Simulation summary

Task: estimate the PBEsol result for the orthorhombic Hf₂Zr₂CN(100) surface in Cmmm (15.1 Å thick film).
Answer: γ_surf 2.23 J m-2

Q: What does PET-OMat-S (machine-learned potential) give for the tetragonal TiNiGe₂(101) surface in P4/nmm (10.1 Å thick film)?
A: The γ_surf is 1.43 J m-2.

Q: What does r²SCAN give for the (010) surface of Ba3Zn4Ge2 in C2/m (4.4 Å film)?
A: The γ_surf is 0.68 J m-2.

Task: estimate the optPBE-vdW result for the monoclinic Y₂Cr₂CSi₂(100) surface in C2/m (4.3 Å thick film) (remark: doubtful: it includes the strain energy of another functional's geometry).
Answer: γ_surf 2.36 J m-2

Task: estimate the PBEsol result for the (11-20) surface of TiSiC2 in P3m1 (4.9 Å film).
Answer: γ_surf 2.23 J m-2

Q: What does r²SCAN give for the (010) surface of InAl4P2As3 in Cm (6.0 Å film)?
A: The γ_surf is 0.90 J m-2.

Task: estimate the HSE06 result for the tetragonal ordered Mg₀.₈Zn₀.₂Rh(110) surface in P4/mmm (4.3 Å thick film) (remark: doubtful: it includes the strain energy of another functional's geometry).
Answer: γ_surf 1.68 J m-2

Task: estimate the optB88-vdW result for the orthorhombic Ca₂IrPdZn(100) surface in Imm2 (6.2 Å thick film) (remark: doubtful: it includes the strain energy of another functional's geometry).
Answer: γ_surf 1.44 J m-2

Q: What does HSE06 give for the monoclinic Hf₃Zr₂N₄(110) surface in C2/m (6.0 Å thick film) (remark: doubtful: it includes the strain energy of another functional's geometry)?
A: The γ_surf is 2.64 J m-2.

Task: estimate the PBEsol result for the tetragonal MnGaSi(110) surface in I4/mmm (8.3 Å thick film).
Answer: γ_surf 1.90 J m-2

Q: What does HSE06 give for the (11-20) surface of InBiTe2 in R3m (8.8 Å film)?
A: The γ_surf is 0.21 J m-2.

Q: What does MACE-MPA-0 (machine-learned potential) give for the tetragonal Sc₂GaSn₃(001) surface in I4₁/amd (15.1 Å thick film)?
A: The γ_surf is 0.86 J m-2.

Task: estimate the HISS result for the tetragonal NiHfAs₂(100) surface in P4/nmm (5.7 Å thick film) (remark: doubtful: it includes the strain energy of another functional's geometry).
Answer: γ_surf 1.55 J m-2

Q: What does vdW-DF2 give for the monoclinic Ag₂Cu₃Al₂(001) surface in C2/m (20.8 Å thick film) (remark: doubtful: it includes the strain energy of another functional's geometry)?
A: The γ_surf is 0.56 J m-2.

Q: What does HSE06 give for the hexagonal ScPdGa(112̄0) surface in P6̄m2 (6.5 Å thick film) (remark: doubtful: it includes the strain energy of another functional's geometry)?
A: The γ_surf is 1.65 J m-2.

Task: estimate the HISS result for the monoclinic Pd₅Ge(110) surface in C2/m (4.4 Å thick film) (remark: doubtful: it includes the strain energy of another functional's geometry).
Answer: γ_surf 1.33 J m-2

Q: What does PET-OMat-S (machine-learned potential) give for the (100) surface of SrAu2ZnGa in I-4m2 (8.6 Å film)?
A: The γ_surf is 0.69 J m-2.

Task: estimate the LDA result for the tetragonal Ca₄Mg₅Sc(110) surface in P4/mmm (8.0 Å thick film) (remark: doubtful: it includes the strain energy of another functional's geometry).
Answer: γ_surf 0.85 J m-2

Task: estimate the PET-OMat-S (machine-learned potential) result for the Heusler MnRu₂Ga(110) surface in Fm3̄m (8.4 Å thick film) (remark: not the ground state).
Answer: γ_surf 2.25 J m-2

Q: What does HSE06 give for the Cu3Au-type MgPt₃(311) surface (10.6 Å thick film) (remark: doubtful: it includes the strain energy of another functional's geometry)?
A: The γ_surf is 1.93 J m-2.

Q: What does PBEsol give for the orthorhombic TiSi(010) surface in Cmmm (12.4 Å thick film)?
A: The γ_surf is 1.38 J m-2.

Task: estimate the vdW-DF2 result for the trigonal PdNi₅(101̄0) surface in P3̄m1 (4.4 Å thick film) (remark: doubtful: it includes the strain energy of another functional's geometry).
Answer: γ_surf 1.57 J m-2

Q: What does r²SCAN give for the tetragonal MoCo₃Al₂(101) surface in P4/mmm (5.2 Å thick film)?
A: The γ_surf is 2.98 J m-2.

Q: What does r2SCAN+SOC give for the cubic NbW₂Mo(110) surface in F4̄3m (6.7 Å thick film)?
A: The γ_surf is 3.27 J m-2.